We ran LAK on r2SCAN geometries on MgZnO2, Pmc2₁ phase, with 6.25% of Zn replaced by Mo (1.3 × 10^21 cm^-3) (ordered alloy, periodic array of neutral dopants, at the undoped r2SCAN lattice, site symmetry 1, no spin-orbit coupling) (remark: not checked against measurements; another form is close in energy, and other methods may prefer it; its carriers are neither clearly free nor bound) and found that its mean energy of the minority-spin Mo d level in the conduction band (above the valence band edge) is 5.43 eV, its bottom of the minority-spin Mo d level in the conduction band (above the valence band edge) is 4.99 eV, its top of the minority-spin Mo d level in the conduction band (above the valence band edge) is 6.14 eV, its filling of the minority-spin Mo d level in the conduction band is 0.0 % and its share on Mo of the minority-spin Mo d level in the conduction band is 65 %.